First-principles data

formula	system	theory	remark	thermochemical threshold energy at 0 K [eV]
EI fragmentation Rh(CO)(PF₃) + e⁻ → [PF₃]⁺ + Rh(CO) + 2e⁻ (gas phase)	-	PBE0-D3(BJ)//ωB97X-D3(BJ)	not checked against measurements	12.80
gas-phase dissociative electron attachment e⁻ + SnMe2(NMe2) → SnMe2⁻ + NMe2	-	PBE0-D3(BJ)//ωB97X-D3(BJ)	not checked against measurements	0.78
gas-phase dissociative attachment (e + C₂F₅CH₂OH → CH₂OH + C₂F₅⁻)	parent molecule: 2,2,3,3,3-pentafluoro-1-propanol	PBE0-D3(BJ)//ωB97X-D3(BJ)	not checked against measurements	2.09
gas-phase ion-pair formation e⁻ + AlF3(NHMe2) → AlF2(NHMe2)⁺ + F⁻ + e⁻	-	r²SCAN-D4//ωB97X-D3(BJ)	not checked against measurements	9.87
dissociative electron attachment to gas-phase AsHBr yielding Br⁻ and AsH	-	ωB97M-V//ωB97X-D3(BJ)	not checked against measurements	-0.68
gas-phase dissociative ionization e⁻ + MeNO2 → NO2 + CH3⁺ + 2 e⁻	parent molecule: nitromethane	PBE0-D3(BJ)//ωB97X-D3(BJ)	-	12.45
electron-impact fragmentation of AlHFCl gas into the cation AlHF⁺ and the atomic anion Cl⁻	-	r²SCAN-D4//ωB97X-D3(BJ)	not checked against measurements	9.35
dissociative ionization of gaseous AsO₂Br into AsOBr + O⁺ + 2 e⁻ by electron impact	-	PBE0-D3(BJ)//ωB97X-D3(BJ)	not checked against measurements	16.63
the gas-phase dissociative ionization e⁻ + CoCl2(tmeda) → CoCl(tmeda) + Cl⁺ + 2 e⁻	tmeda: tetramethylethylenediamine	PBE0-D3(BJ)//ωB97X-D3(BJ)	not checked against measurements	17.33
gas-phase dissociative ionization e⁻ + Si(SiMe3)F3 → SiF3 + SiMe3⁺ + 2 e⁻	-	PBE0-D3(BJ)//ωB97X-D3(BJ)	not checked against measurements	9.86
gas-phase electron-impact dissociative ionization SiH₃(NiPr₂) + e⁻ → NiPr₂⁺ (rearranged) + SiH₃ + 2e⁻	-	ωB97M-V//ωB97X-D3(BJ)	not checked against measurements	8.88
the gas-phase dissociative ionization e⁻ + GaF2Br → GaF2 + Br⁺ + 2 e⁻	-	PBE0-D3(BJ)//ωB97X-D3(BJ)	not checked against measurements	15.27